First-principles data

compound & symmetry & case & functional & remark & result \\
\hline
breakdown of surface-bound Al(CH3CH(CH2)CH3)(CH3) into Al(CH3) and CH3CH(CH2)CH3 adsorbates on the aluminum-terminated (110) face of γ-phase TiAl & - & - & harmonic transition-state theory on rev-vdW-DF2 & this method missed its lab check on barriers; no saddle, as the path falls straight to the products & log10 of the forward rate constant in s⁻¹ (200 °C) 12.3; log10 of the forward rate constant in s⁻¹ (300 °C) 12.4; log10 of the forward rate constant in s⁻¹ (400 °C) 12.5; log10 of the backward rate constant in s⁻¹ (300 °C, per site at unit coverages) 10.7 \\
gaseous SnFCl3 & - & - & PBE0-D3(BJ) & - & dipole moment 1.15 D; HOMO energy -9.95 eV; calculated HOMO-LUMO gap 6.73 eV; zero-point energy 14.8 kJ/mol; standard entropy at 298 K 366 J/(mol K); harmonic wavenumber of the strongest infrared band 412 cm-1 \\
a-GaZnO (Ga:Zn = 1:5) & - & Zn atom (bonded to 4 O at 1.89 to 2.06 Å), defect-free, quenched sample 1 & LAK on r2SCAN geometries & such values missed their lab check; a learned potential made the glass & quadrupole coupling C_Q of ⁶⁷Zn -27.3 MHz \\
β-palladium monohydride & - & r2SCAN structure & PBEsol + Boltzmann transport with a constant mean free path & the same calculation in r2SCAN missed its lab check; the lattice has imaginary phonons at 295 K in one or more functionals & apparent carrier density from the size of the mean Hall coefficient at 295 K 23.1 ×10²² cm⁻³; Hall mobility at 295 K per nm of mean free path 0.304 cm²/(V s) \\
gaseous AlH2(CF3) & - & name: dihydrido(trifluoromethyl)aluminium & CCSD(T)//ωB97X-D3(BJ) & not checked against measurements & adiabatic ionization energy (the cation is rearranged) 9.73 eV; vertical electron affinity 0.59 eV; adiabatic electron affinity 1.06 eV; anion vertical detachment energy 1.84 eV \\
reaction MoH2(Cp)* → MoH2* + (Cp)* on Si-terminated hexagonal MoSi2(10-11) & - & - & RPBE//rev-vdW-DF2 & this method puts whole depositions too far uphill; the surface itself rearranges; an adsorbed atom has sunk below the surface & reaction energy (each species adsorbed separately) 2.27 eV \\
the gas-phase ion-pair formation e⁻ + Nb(OMe) → Nb⁺ + OCH3⁻ + e⁻ & - & - & B2GP-PLYP-D3(BJ)//ωB97X-D3(BJ) & not checked against measurements; an atom's spin-orbit lowering may be too small & thermochemical threshold energy at 0 K 9.49 eV \\
gas-phase dissociative ionization e⁻ + BH(NHMe)2 → BH(NHMe) + NHMe⁺ (rearranged) + 2 e⁻ & - & - & ωB97M-V//ωB97X-D3(BJ) & not checked against measurements & thermochemical threshold energy at 0 K 11.24 eV \\
clean Si0.5Ge0.5(001)-2×1 & - & band of the symmetric As-H stretch of AsH2 bonded to Si (one mode per cell) at the reacting site after the step AsH3(g) → AsH2* + H* (at the two atoms of one dimer (bare Si and bare Si)), 2.5 nm² cell & PBEsol & not checked against measurements; the product may have lower forms & infrared intensity (per cell, field normal to the surface) 0.0 km/mol \\
O vacancy near the amorphous Al2O3/β-Ga2O3(-201) interface & - & 5.4 Å into the amorphous Al2O3 from interface 2, at a site bonded to 3 Al, Fermi level at the VBM of β-Ga2O3, against O2 molecules & r2SCAN & one site in one model; not checked against measurements & formation energy (charge 0) 6.21 eV \\
breaking of the Si-C bond in a cluster model of SiC or SiCO, Si(OH)3-CH2SiH3, by H2O in the aqueous phase & - & 2 further explicit waters, in pure water, direct path with no adduct & ωB97M-V/SMD//B3LYP-D4 & this method missed its lab check & Gibbs energy barrier at 25 °C (largest rise from the reactants or any minimum reached first) 191.4 kJ/mol; log10 of the Eyring rate per bond in s⁻¹ (25 °C, in pure water) -20.7 \\
amorphous HfO2 with 6.7 OH per nm², carrying the product of O-H* + RuCp2 → O-Ru(C5H5)* + CpH & - & reaction Ru(C5H5)* + H2 → RuH(C5H5)* + H* (with that H on an atom that held the fragment), 1.19 nm² cell & ωB97M-V//r2SCAN+rVV10 & not checked against measurements; one patch of a glass that a learned potential made & transition-state energy (relative to the separated reactants) 0.57 eV; reaction energy (from the separated reactants to the adsorbed products) 0.45 eV \\
a-InZnO (In:Zn = 1:2) & - & O atom (bonded to 1 In and 3 Zn; 2.88 Å from the defect) at an O vacancy (charge +2; the missing O was bonded to 1 In and 3 Zn; nearest metals Zn at 2.0 Å, Zn at 2.2 Å, In at 2.4 Å, Zn at 2.7 Å and Zn at 3.3 Å) & HSE06 on r2SCAN geometries & such values missed their lab check; a learned potential made the glass; includes a lasting rearrangement of the glass & quadrupole coupling C_Q of ¹⁷O -2.48 MHz \\
pair of neutral Cd and In atoms in vacuum & - & lowest electronic state found, classical scattering by the repulsive part of the potential, by centre-of-mass energy & scalar-relativistic LDA & not checked against measurements & momentum-transfer cross section (at 100 eV) 5.40 Å²; momentum-transfer cross section (at 300 eV) 3.51 Å²; momentum-transfer cross section (at 1000 eV) 1.96 Å²; momentum-transfer cross section (at 3000 eV) 1.07 Å² \\
gaseous POI2⁺ & - & singlet, cation of: diiodooxophosphorus & ωB97X-D3(BJ) & - & harmonic wavenumber (mode 1 of 6 in ascending order) 101 cm-1; harmonic wavenumber (mode 2 of 6 in ascending order) 249 cm-1; harmonic wavenumber (mode 3 of 6 in ascending order) 252 cm-1; harmonic wavenumber (mode 4 of 6 in ascending order) 322 cm-1; harmonic wavenumber (mode 5 of 6 in ascending order) 538 cm-1; harmonic wavenumber (mode 6 of 6 in ascending order) 1381 cm-1 \\
reaction Rh(MeCp)(chd)* + O* → Rh(MeCp)* + cyclo[CH(O)CHCH2CH2CHCH]* on Rh(211) & - & chd: 1,3-cyclohexadiene & optB88-vdW//rev-vdW-DF2 & this method puts whole depositions too far uphill & reaction energy (each species adsorbed separately) -0.77 eV \\
a single Mo adatom on Cu(100) with a quarter monolayer of S & - & - & transition-state theory on r2SCAN+rVV10 & not checked against measurements; the adatom is metastable, as it's lower once it enters or rearranges the surface; functionals disagree on its spin; the added element's arrangement is assumed & rate per path of hopping in the easiest direction (25 °C) 0.069 s⁻¹; rate per path of hopping in the easiest direction (100 °C) 37 s⁻¹; rate per path of hopping in the easiest direction (250 °C) 48000 s⁻¹; rate per path of hopping in the easiest direction (400 °C) 2.6e+06 s⁻¹ \\
step in which adsorbed WCl6 and adsorbed Al react to give adsorbed WCl5 and adsorbed AlCl on W(110) & - & - & rev-vdW-DF2 & this method puts whole depositions too far uphill & reaction energy (each species adsorbed separately) -3.81 eV \\
4H-carborundum & P6_3mc, No. 186 & complex formed by O at an interstitial site and N substituting for C (O(i)–N(C)), 4H polytype, charge 0, spin 1/2, on the quasi-cubic site of C, about Cs symmetry, nucleus: C with 4 Si at 1.88 to 1.90 Å, 3.57 Å from the atom with the most spin & r2SCAN on HSE06 geometries & this charge is never the stable one & net spin on the atom (in its Voronoi cell) 0.004 electrons \\
gas-phase reaction Zn(CF3)Cl → ZnCl + CF3 & - & - & PBE0-D3(BJ) & the same calculation in ωB97M-V missed its lab check & bond dissociation enthalpy at 298 K 278.1 kJ/mol; reaction entropy at 298 K and 1 bar 164 J/(mol K) \\
amorphous TiO2 surface with an OH density of 4.1 nm⁻² & - & HfCl4 adsorbed on a full inhibitor layer of butanethiol (bound by BuSH + OH* → C4H9S* + H2O; 2.7 per nm²), 1.46 nm² cell & optB88-vdW//r2SCAN+rVV10 & not checked against measurements; one patch of a glass that a learned potential made & molecular adsorption energy (negative if bound) -1.89 eV \\
thermal ALD of Mo on Mo(110) using CpMo(CO)3H followed by O2 and then CH3OH & - & doses: 10 Pa for 2 s then 100 Pa for 10 s then 100 Pa for 10 s, with 5 s purges & a mean-field microkinetic model on optB88-vdW//rev-vdW-DF2 (worse than guessing on published processes) & this model missed its lab check; the model has no sink for the precursor's carbon, so any that stays limits growth; saturation is unsure, as dense layers rebuild the surface; no growth of Mo, with solid MoO2 favoured; that may be false, as this functional puts deposition too far uphill & net Mo growth per cycle (100 °C) 0.00 atoms/nm² \\
non-crystalline In–Ga–Zn oxide with [In]:[Ga]:[Zn] = 3:1:2 & - & O atom (neighbours Zn at 2.06 Å (which has 4 O), In at 2.09 Å (6 O), In at 2.22 Å (5 O), In at 2.29 Å (7 O); 3.32 Å from the defect) at an O vacancy (charge +1; the missing O was bonded to 1 In and 2 Zn; nearest metals In at 2.0 Å, Zn at 2.1 Å, Zn at 2.2 Å, In at 3.3 Å and Ga at 3.5 Å) & HSE06 on r2SCAN geometries & a learned potential made the glass; this form is never the stable one in HSE06 & net s spin on the atom (in its PAW sphere) 0.004 electrons; net p spin on the atom (in its PAW sphere) 0.039 electrons \\
gas-phase reaction SnI4 + H2O → SnI3(OH) + HI & - & - & r2SCAN-D4//PBE0-D3(BJ) & not checked against measurements & reaction enthalpy at 298 K 78.5 kJ/mol \\